compound  space group  system  method  electronic density of states near the Fermi level (within about 0.4 eV) [states/eV per atom]
Sr<sub>3</sub>Ni<sub>4</sub>Ge<sub>4</sub>  #217  neutral V<sub>Sr</sub> center, 33-atom host supercell  optB86b-vdW  0.616
PdNiGe  #129  Fe<sub>Ni</sub> center, x_Fe = 12.5%  r²SCAN+rVV10  0.338